Calculated properties

| Formula | System | Functional | Remark | Result |
|---|---|---|---|---|
| the reaction Ir(hfac)(CO)2* → Ir(CF3C(O)CC(CF3)O)(CO)2* + H* on Ir(111) precovered with 5.6 NH per nm² | 1.61 nm² cell, hfac: hexafluoroacetylacetonate | RPBE//rev-vdW-DF2 | the layer has a lower arrangement that the search missed; the barrier may be too high, as the path starts above the reactants' lowest state; counts from the reactant's rearranged layer; the top may be too high, as its layer is in a higher form than the reactant's; the search may have missed a lower arrangement of the layer | TS energy vs. gas-phase reactant 2.29 eV; ΔΔE_TS (covered − clean, each vs. gas phase) 1.36 eV |
| bond-breaking step CH3CH(CH3)OH* → CH3C(CH3)OH* + hydrogen adatom on molybdenum (110) with a preadsorbed PF3 density of 3.6 nm⁻² | simulation cell of 1.12 nm² in the surface plane | rev-vdW-DF2 | this method missed its lab check on clean surfaces' barriers; any barrier to entering the layer is left out | TS energy vs. gas-phase reactant -0.41 eV |
| Rh(acac)3* → Rh(acac)2* + acac* on B-precovered Rh(111) (23.5 B/nm²) | 1.57 nm² cell, acac: acetylacetonate | rev-vdW-DF2 | this method missed its lab check on clean surfaces' barriers; the layer has a lower arrangement that the search missed; the surface itself rearranges; the search may have missed a lower arrangement of the layer; DFT didn't follow the whole path | TS energy vs. gas-phase reactant -0.64 eV |
| reaction Ru(cymene)(tmm)* → Ru(tmm)* + cymene* on Ru(0001) precovered with 3.8 NH per nm² | 1.59 nm² cell, cymene: p-cymene, tmm: trimethylenemethane | rev-vdW-DF2 | this method missed its lab check on clean surfaces' barriers; the path may rise further; any barrier to entering the layer is left out; only an estimate, as no saddle converged | TS energy vs. gas-phase reactant 0.26 eV |